DFT results

r2SCAN+rVV10 gives Bi4Li2Se7 in P-3m1, No. 164 a ρ of 6.61 g cm⁻³, an energy relative to competing phases of 50 meV per atom, an E_coh of 3.12 eV per atom and a DOS at E_F of 0.08 per eV per atom.
r2SCAN meta-GGA gives GaFeGe in Fddd, No. 70 a ρ of 7.53 g cm⁻³, an energy relative to competing phases of 107 meV per atom, an E_coh of 3.76 eV per atom and a DOS at E_F of 0.47 per eV per atom.
r2SCAN+rVV10 predicts that LaHfO6As in Pbcn, No. 60 has a ρ of 7.05 g cm⁻³, an energy relative to competing phases of 48 meV per atom and an E_coh of 6.47 eV per atom.
HSE06 hybrid DFT gives Cr2CdSeS3 in Imm2, No. 44 a ρ of 4.60 g cm⁻³ and an energy relative to competing phases of 8 meV per atom.